Calculated properties

crystal, space group, functional, result
La3Ir2Cu (001) surface, "Pnma, orthorhombic", r²SCAN, work function 2.88 eV
Cd2Si2Sb3P (210) surface, "C2, monoclinic", r²SCAN, specific surface energy 0.56 J/m2
Pt3SnBi2, "Cmcm, orthorhombic", r2SCAN+rVV10, elongation of the equilibrium crystal habit 1.27; degree of flatness of the equilibrium particle shape 1.18; fraction of the Wulff shape covered by the predominant {hkl} family 25 %; mean specific surface energy of the Wulff polyhedron 1.00 J/m2; energy of formation of a 5 nm nanocrystal -0.196 eV per atom; Wadell sphericity of the Wulff polyhedron 0.94
TaZn3 (211) surface, "Pm-3m, cubic", GGA-PBEsol, work function 4.26 eV